1. Na3TeF (space group Pm-3m): r²SCAN calculated density 3.52 g/cm^3, decomposition energy ΔEd (compound minus competing phases) -1 meV per atom, cohesive energy (E_coh) 3.13 eV/atom
2. Ba4Ru3O10 (space group Cmce): r²SCAN average volume per atom 15 Å³/atom